WC predicts that CuAu-type MgIn (110) (18.3 Å thick film) has a theoretical VBM–CBM gap of 0.00 eV. GLLB-SC gives AlBN2 (010) (Pmc21) (15.1 Å thick film) a theoretical VBM–CBM gap of 4.53 eV. HSE06@PBE gives InGaAlAs3 (010) (Cm) (6.2 Å thick film) a theoretical VBM–CBM gap of 0.91 eV. Experiment gives bulk TiO2 (rutile, P42/mnm) a band gap of 3.0 eV. DFT-HSE06 gives the (001) surface of rutile TiO2 (P42/mnm) (7.4 Å film) a theoretical VBM–CBM gap of 3.09 eV. Measurements on Al2O3 (α (sapphire), R-3c) find a band gap of 8.8 eV. DFT-PBE gives Rh2O3(II)-type Al2O3 a theoretical VBM–CBM gap of 5.31 eV. As measured, Hf0.5Ti0.5O2 (orthorhombic, Pbcn) has an optical gap of 3.42 eV (film, as deposited, indirect allowed transition, XPS Hf:Ti 0.48:0.52, optical absorption). DFT (LDA) gives ordered Hf0.5Ti0.5O2 (100) (P-421m) (4.7 Å thick film) a theoretical VBM–CBM gap of 3.71 eV. DFT-HSE06 predicts that P2Se3 (C2/m) has a theoretical VBM–CBM gap of 0.62 eV. DFT-HSE06 gives In2Al2N3P (010) (Cm) (7.0 Å thick film) a theoretical VBM–CBM gap of 2.07 eV. HSE06@PBE gives Ge2N2O (010) (Cmc21) (11.7 Å thick film) a theoretical VBM–CBM gap of 3.01 eV. HSE06@PBE predicts that a sheet of LaYO2I2 (Imma) (1 monolayer) has a theoretical VBM–CBM gap of 4.78 eV. DFT-r2SCAN predicts that HgZnSeTe (11-20) (R3m) (6.6 Å thick film) has a theoretical VBM–CBM gap of 1.47 eV. revPBE predicts that InGa2P2Sb (11-20) (P3m1) (6.1 Å thick film) has a theoretical VBM–CBM gap of 0.26 eV. In experiments on bulk CdS (wurtzite, P63mc), the band gap is 2.42 eV (at Γ). DFT-PBE predicts that hexagonal CdS (11-20) (8.4 Å thick film) has a theoretical VBM–CBM gap of 1.82 eV. DFT-PBE predicts that the (001) surface of PdAs2 (C2/c) (8.0 Å film) has a theoretical VBM–CBM gap of 0.00 eV. PBE0@PBE predicts that SnPbGeSiO8 (P2) has a theoretical VBM–CBM gap of 3.22 eV. PBE0@PBE gives a sheet of ordered Hf0.75Zr0.25S2 (P-3m1) (number of layers: 2) a theoretical VBM–CBM gap of 2.69 eV.